DFT results

- In3Ga5P2As6 in C2, No. 5: DFT (PBEsol) computed gap between filled and empty levels 0.063 eV
- Li2TeS3 in P21/c, No. 14, (001) face, d_slab = 11.5 Å: DFT-LDA (remark: doubtful: it includes the strain energy of another functional's geometry) surface energy 0.47 J/m²
- Hf4Fe4Ir2Rh2Al3In in Fmm2, No. 42: DFT (PBEsol) computed band gap 0.00 eV
- PbSn2SSe2 in I4/mmm, No. 139, (110) face, d_slab = 5.9 Å: DFT-LDA electron affinity 3.48 eV
- HfIrNi2Ge2 in P4mm, No. 99: DFT (r2SCAN) density of states within about 0.4 eV of the Fermi level 0.701 states/eV per atom
- LaInO3 in P21/m, (010) surface, 8.2 Å film: rVV10 ionization potential 5.40 eV
- CdI2-type HfTe2: r2SCAN+rVV10 (remark: doubtful) density of states within about 0.4 eV of the Fermi level 0.181 states/eV per atom
- BeCdZn2S4 in Cm: DFT (PBEsol) energy of formation -0.79 eV per atom
- Ag2In2Sn in P4/mbm, No. 127: MACE-MPA-0 (machine-learned potential) volume 23.2 Å³ per atom
- NbIr8 in I4/mmm, No. 139, neutral Nb on the Ir site (next to 11 Ir and 1 Nb), 27-atom host supercell: DFT (r2SCAN) mean outward shift of the defect site's first shell of neighbours -0.004 Å, largest shift of a host atom 0.073 Å
- ScRu2Ge2 in I4/mmm, No. 139: vdW-DF-cx energy of formation -0.47 eV per atom
- WMo2S5Te in P3m1, No. 156, neutral W on the S site (site 1 of 5), 63-atom cell, μ_i = μ_i(pure element): r2SCAN+rVV10 defect formation energy 6.23 eV
- MgLa4Zn in P4/mmm, No. 123: r2SCAN+D3(BJ)+SOC density of states within about 0.4 eV of the Fermi level 1.126 states/eV per atom
- AlB2P2As, (100) film, about 9 Å thick (on the ordered crystal's own axes), with N for the outermost As: mTASK work function 4.36 eV
- La4Cs4SeS3Te4 in R3m, No. 160: PET-OMAD-S (machine-learned potential) energy of formation -1.57 eV per atom
- AgAu3In4O8 in R-3m, No. 166: DFT (r2SCAN) volume 14.8 Å³ per atom
- ZrMo4 in I4/m, No. 87, (100) face, d_slab = 3.6 Å: DFT (PBEsol) density of states within about 0.2 eV of the Fermi level 1.211 states/eV per atom
- Sr2Ba3CdPb2Te8 in C2/m, No. 12: SevenNet-l3i5 (machine-learned potential) highest zone-centre vibration of the computed cell 123.3 cm⁻¹
- CdHg3Zn2Te6 in Pm, No. 6, neutral vacancy on the Zn sublattice (site 1 of 2), 24-atom cell, μ_i = μ_i(pure element): DFT (PBEsol) defect formation energy 1.88 eV
- Ca2CuN2 in I4/mmm, No. 139, neutral interstitial Cu, 25-atom host supercell: DFT (PBEsol) density of states within about 0.4 eV of the Fermi level 0.547 states/eV per atom
- Nb3VO10 in Pm, No. 6: PET-OMAD-S+D3(BJ) (machine-learned potential) volume 11.7 Å³ per atom
- Mg2In5Bi in Pbam, neutral In vacancy (site 1 of 3), 32-atom cell, from the pure elements: DFT-LDA (remark: doubtful: it includes the strain energy of another functional's geometry) defect formation energy 0.54 eV
- Pd4Cu in Fmmm: DFT (PBEsol) bulk modulus 197 GPa
- YAu4 in C2/m, No. 12, (110) face, d_slab = 10.6 Å: DFT-LDA density of states within about 0.2 eV of the Fermi level 0.360 states/eV per atom
- KSrRhH6 in F-43m, No. 216, (110) face, d_slab = 8.1 Å: mBEEF electron affinity 1.83 eV
- Co3PtPd in R3m, No. 160, neutral vacancy on the Co sublattice (next to 9 Co and 3 Pd), 35-atom host supercell: DFT (r2SCAN) density of states within about 0.4 eV of the Fermi level 0.890 states/eV per atom, spin polarisation near the Fermi level -66.03 %, net spin moment of the cell 43.23 μB, largest spin moment on one atom 2.142 μB
- WNi3 in I4/mmm, (100) surface, 3.5 Å film: DFT (r2SCAN) density of states within about 0.2 eV of the Fermi level 1.220 states/eV per atom
- MnAlSi in Pnma, neutral Si-on-Mn antisite, 24-atom cell: DFT (r2SCAN) (remark: doubtful: the moment doesn't fit the electron count, so bands are partly filled on this k-mesh) net spin moment of the cell 2.577 μB, largest spin moment on one atom 1.253 μB
- Zr3Ni4Si2 in P-62m, No. 189, (10-10) face, d_slab = 21.8 Å: hybrid DFT (HSE06) (remark: doubtful: it includes the strain energy of another functional's geometry) surface energy 2.33 J/m²
- AgGa7 in Fm-3m, No. 225, neutral vacancy on the Ag sublattice, 32-atom simulation cell, Ga-rich chemical potentials: hybrid DFT (HSE06) (remark: doubtful: it includes the strain energy of another functional's geometry) defect formation energy 0.51 eV
- CaY3Si8 in P-4m2, No. 115, neutral vacancy on the Si sublattice (site 1 of 4), 24-atom cell, μ_i = μ_i(pure element): DFT (PBEsol) (remark: doubtful) defect formation energy -0.70 eV
- Heusler TiCo2Al, (110) face, d_slab = 4.1 Å: WC (remark: doubtful: it includes the strain energy of another functional's geometry) surface energy 2.33 J/m²